First-principles data

We ran HSE06 hybrid DFT on a complex of an Al substitutional on Si and a C vacancy in zinc-blende silicon carbide (3C polytype, charge 0, spin 1/2, about Cs symmetry, nucleus: Si with 4 C at 1.87 to 1.89 Å, 3.02 Å from the atom with the most spin, mean of 2 alike) (remark: the isotropic part lacks core polarization) and found that its isotropic hyperfine interaction with the ²⁹Si nucleus is -23.9 MHz and its ²⁹Si anisotropic HFCC A_aniso (A∥ = A_iso + 2A_aniso) is -2.29 MHz.